the dissociation of YI⁻ into Y and I⁻ in the gas phase was studied in ωB97M-V//ωB97X-D3(BJ) (remark: not checked against measurements; an atom's spin-orbit lowering may be too small), where its dissociation energy at 0 K equals 1.39 eV.
Within ωB97M-V//ωB97X-D3(BJ), the gas-phase dissociation ZrF4(NHMe2)⁺ (in loosely held pieces) → ZrF4 + HNMe2⁺ (remark: not checked against measurements) is found to have a dissociation energy at 0 K of 0.42 eV.
Within ωB97M-V//ωB97X-D3(BJ), the gas-phase dissociation HfCl3(Me-amd)⁺ → HfCl3 + Me-amd⁺ (rearranged) (Me-amd: N,N'-dimethylacetamidinato) (remark: not checked against measurements) is found to have a dissociation energy at 0 K of 5.09 eV.
Within ωB97M-V//ωB97X-D3(BJ), the gas-phase dissociation Hf(NMe2)2(OiPr)⁺ → Hf(NMe2)(OiPr) + NMe2⁺ (remark: not checked against measurements; a ground state's spin is unsure; the ion is taken intact, though it has a lower isomer) is found to have a dissociation energy at 0 K of 7.08 eV.
the gas-phase dissociation GeMe2(vinyl)⁺ → GeMe2 + C2H3⁺ was studied in ωB97M-V//ωB97X-D3(BJ) (remark: not checked against measurements; a structure keeps a stray imaginary mode), where its dissociation energy at 0 K equals 4.68 eV.
Within ωB97M-V//ωB97X-D3(BJ), the gas-phase release of a singly charged hydrogen cation from Nb(O)H⁺ to form NbO (remark: not checked against measurements) is found to have a dissociation energy at 0 K of 8.69 eV.
the gas-phase dissociation Ir(allyl)(CO)3⁻ (rearranged) → Ir(allyl)(CO)2⁻ + CO was studied in ωB97M-V//ωB97X-D3(BJ) (remark: not checked against measurements), where its dissociation energy at 0 K equals 0.85 eV.
Within ωB97M-V//ωB97X-D3(BJ), the gas-phase dissociation Si(O)Me2⁻ → SiMe2 + O⁻ (remark: not checked against measurements) is found to have a dissociation energy at 0 K of 5.30 eV.
the gas-phase release of a singly charged sulfur cation from NbS2⁺ to form NbS was studied in ωB97M-V//ωB97X-D3(BJ) (remark: not checked against measurements), where its dissociation energy at 0 K equals 7.35 eV.
Within ωB97M-V//ωB97X-D3(BJ), the gas-phase dissociation Ir(MeCp)(CO)2⁻ → Ir(CO)2⁻ + MeCp (remark: not checked against measurements; far from the other functionals) is found to have a dissociation energy at 0 K of 2.44 eV.
the gas-phase dissociation TiCl3(NHMe)⁺ → TiCl3 + NHMe⁺ (rearranged) was studied in ωB97M-V//ωB97X-D3(BJ) (remark: not checked against measurements; unsure, as CCSD(T) disagrees; the ion is at best metastable), where its dissociation energy at 0 K equals -0.19 eV.
the decomposition of gaseous CHFClI⁻ (loosely associated fragments) into neutral CHClI and the F⁻ anion was studied in ωB97M-V//ωB97X-D3(BJ) (remark: not checked against measurements), where its dissociation energy at 0 K equals 2.56 eV.
Within ωB97M-V//ωB97X-D3(BJ), GeClI3⁻(g) → GeI3(g) + Cl⁻(g) (remark: not checked against measurements) is found to have a dissociation energy at 0 K of 2.49 eV.
Within ωB97M-V//ωB97X-D3(BJ), the gas-phase dissociation nBuSH⁺ → CH2CH2SH + C2H5⁺ (parent molecule: 1-butanethiol) (remark: not checked against measurements) is found to have a dissociation energy at 0 K of 2.73 eV.
the gas-phase dissociation GeCl2(OiPr)⁻ → GeCl2 + OiPr⁻ was studied in ωB97M-V//ωB97X-D3(BJ) (remark: not checked against measurements), where its dissociation energy at 0 K equals 3.57 eV.
Within ωB97M-V//ωB97X-D3(BJ), the gas-phase dissociation Si(O)Me2⁺ → SiMe2⁺ + O (remark: not checked against measurements) is found to have a dissociation energy at 0 K of 4.89 eV.
the gas-phase dissociation BMeEt⁺ → BMe⁺ + C2H5 was studied in ωB97M-V//ωB97X-D3(BJ) (remark: not checked against measurements), where its dissociation energy at 0 K equals 5.95 eV.
Within ωB97M-V//ωB97X-D3(BJ), the gas-phase dissociation C6H5Br⁺ → Ph⁺ + Br (parent molecule: bromobenzene) (remark: not checked against measurements) is found to have a dissociation energy at 0 K of 2.71 eV.
the gas-phase dissociation O2CH⁻ → CO2⁻ + H (parent molecule: the neutral radical of the formato ligand) was studied in ωB97M-V//ωB97X-D3(BJ) (remark: not checked against measurements), where its dissociation energy at 0 K equals 3.46 eV.
Within ωB97M-V//ωB97X-D3(BJ), the gas-phase dissociation BHBr⁻ → BH⁻ + Br (remark: not checked against measurements) is found to have a dissociation energy at 0 K of 4.33 eV.
OH elimination from gaseous GeCl(OH)3⁺ yielding GeCl(OH)2⁺ was studied in ωB97M-V//ωB97X-D3(BJ) (remark: not checked against measurements), where its dissociation energy at 0 K equals 1.26 eV.
the gas-phase dissociation AlMe(SiH3)⁻ → AlMe + SiH3⁻ was studied in ωB97M-V//ωB97X-D3(BJ) (remark: not checked against measurements), where its dissociation energy at 0 K equals 1.29 eV.
the gas-phase dissociation Sr(C5Me5)2⁺ → Sr(C5Me5)⁺ + C5Me5 was studied in ωB97M-V//ωB97X-D3(BJ) (remark: not checked against measurements), where its dissociation energy at 0 K equals 1.65 eV.
the gas-phase dissociation Ti(OMe)2⁻ → Ti(OMe) + OCH3⁻ was studied in ωB97M-V//ωB97X-D3(BJ) (remark: not checked against measurements; a ground state's spin is unsure), where its dissociation energy at 0 K equals 4.00 eV.
the gas-phase dissociation Ru(Me-amd)(CO)2⁻ → Ru(Me-amd)(CO)⁻ + CO (Me-amd: N,N'-dimethylacetamidinato) was studied in ωB97M-V//ωB97X-D3(BJ) (remark: not checked against measurements), where its dissociation energy at 0 K equals 2.73 eV.
the gas-phase dissociation IrH2Cl⁺ → IrHCl + H⁺ was studied in ωB97M-V//ωB97X-D3(BJ) (remark: not checked against measurements), where its dissociation energy at 0 K equals 7.37 eV.
Within ωB97M-V//ωB97X-D3(BJ), the gas-phase dissociation SiH3(hfac)⁺ (in loosely held pieces) → SiH3⁺ + hfac (hfac: hexafluoroacetylacetonato) (remark: not checked against measurements) is found to have a dissociation energy at 0 K of 2.93 eV.
Within ωB97M-V//ωB97X-D3(BJ), the gas-phase dissociation Ru(EtCp)Et⁺ → RuEt⁺ (rearranged) + EtCp (remark: not checked against measurements) is found to have a dissociation energy at 0 K of 4.40 eV.
Within ωB97M-V//ωB97X-D3(BJ), the gas-phase dissociation ZnCl(NiPr2)⁺ → ZnCl + NiPr2⁺ (rearranged) (remark: not checked against measurements) is found to have a dissociation energy at 0 K of 0.59 eV.
Within ωB97M-V//ωB97X-D3(BJ), the gas-phase dissociation AlMe2(Me-amd)⁻ → AlMe2 + Me-amd⁻ (Me-amd: N,N'-dimethylacetamidinato) (remark: not checked against measurements; the ion is at best metastable; a dipole-bound anion wouldn't show in this basis) is found to have a dissociation energy at 0 K of 2.81 eV.
the gas-phase dissociation MoCl4(OEt)⁺ → MoCl3(OEt) + Cl⁺ was studied in ωB97M-V//ωB97X-D3(BJ) (remark: not checked against measurements; far from the other functionals; the ion is at best metastable), where its dissociation energy at 0 K equals 6.47 eV.
the gas-phase dissociation ZnH(SMe)⁺ → ZnH⁺ + SMe was studied in ωB97M-V//ωB97X-D3(BJ) (remark: not checked against measurements), where its dissociation energy at 0 K equals 2.42 eV.